## triclinic RhAs₄ (space group P1)
r²SCAN+rVV10 results
calculated density: 6.66 g/cm3
E_compound − E_competing phases: 57 meV atom⁻¹
crystal binding energy relative to isolated atoms: 3.95 eV atom⁻¹
DOS at EF: 0.02 per eV per atom

## trigonal CaPd₅C₃ (space group P3̄)
r2SCAN meta-GGA results
formation enthalpy: -0.19 eV atom⁻¹

## trigonal Al₂GeSiTe₆ (space group P31m)
r²SCAN+rVV10 results
volume per atom: 29.5 Å³ per atom

## cubic TaFe₂ (space group Fd3̄m)
r2SCAN meta-GGA results
magnetic moment: 1.39 μ_B/atom

## Ca9C2Sb2Te (space group P-3m1)
r2SCAN meta-GGA results
magnetic moment: 0.00 μ_B/atom

## monoclinic Na₃MoN₃ (space group Cc)
r2SCAN meta-GGA results
calculated band gap: 2.39 eV

## monoclinic In₃B₄ (space group C2/m)
r2SCAN meta-GGA results
volume per atom: 16.4 Å³ per atom

## SmAgUO5 (space group R-3m)
r2SCAN meta-GGA results
calculated density: 9.24 g/cm3
E_compound − E_competing phases: 97 meV atom⁻¹

## Ni2Cu7Ge3P10 (space group P1), no spin
r²SCAN+rVV10 results
formation enthalpy: -0.13 eV atom⁻¹

## tetragonal LiAg₂VO₄ (space group I4/mmm)
r2SCAN meta-GGA results
volume per atom: 14.2 Å³ per atom

## monoclinic LiAg₂F₆ (space group C2/c)
HSE06 hybrid DFT results
calculated band gap: 1.04 eV

## MgNiFeRuO6 (space group R3)
HSE06 hybrid DFT results
calculated smallest direct gap: 2.62 eV
calculated density: 5.47 g/cm3
E_compound − E_competing phases: 18 meV atom⁻¹

## tetragonal BaIr₂Si₂ (space group I4/mmm)
r2SCAN meta-GGA results
calculated density: 9.35 g/cm3
E_compound − E_competing phases: 57 meV atom⁻¹
crystal binding energy relative to isolated atoms: 6.03 eV atom⁻¹
DOS at EF: 0.20 per eV per atom

## monoclinic Mo₂OF₄ (space group Cc), (310)-oriented surface
r²SCAN+U results
remark: may be polar
γ_surf: 0.98 J/m²

## hexagonal Hf₆FeTe₂ (space group P6̄2m)
r2SCAN meta-GGA results
calculated density: 12.51 g/cm3
E_compound − E_competing phases: 28 meV atom⁻¹
crystal binding energy relative to isolated atoms: 5.67 eV atom⁻¹
DOS at EF: 0.50 per eV per atom

## orthorhombic AlGe (space group Pmma)
r2SCAN meta-GGA results
calculated density: 4.24 g/cm3
E_compound − E_competing phases: 25 meV atom⁻¹
crystal binding energy relative to isolated atoms: 3.71 eV atom⁻¹
DOS at EF: 0.21 per eV per atom

## Pd7In5 (space group P2/m)
r2SCAN meta-GGA results
magnetic moment: 0.00 μ_B/atom

## orthorhombic SrMnO₂ (space group Pnma)
r²SCAN+U results
magnetic moment: 0.00 μ_B/atom

## W3IrC2 (space group P-6m2)
r2SCAN meta-GGA results
formation enthalpy: -0.17 eV atom⁻¹

## rhombohedral Zr₃N₂ (space group R3̄c)
r2SCAN meta-GGA results
calculated density: 6.93 g/cm3
E_compound − E_competing phases: 31 meV atom⁻¹
crystal binding energy relative to isolated atoms: 6.91 eV atom⁻¹
DOS at EF: 0.38 per eV per atom

## CsCl-type HfN (space group Pm3̄m)
r2SCAN meta-GGA results
formation enthalpy: -0.86 eV atom⁻¹
expt.: HfN (B1, Fm-3m): formation enthalpy = -88.2 kcal/mol (298 K)

## orthorhombic La₃NiGe₂ (space group Pnma)
r2SCAN meta-GGA results
gravimetric H₂ uptake in the first step: 0.05 %

## monoclinic Sn₂VO₄F (space group P2₁/c)
r²SCAN+rVV10 results
calculated band gap: 2.37 eV

## Zn2CoF6 (space group P42/mnm)
r²SCAN+U+rVV10 results
formation enthalpy: -2.51 eV atom⁻¹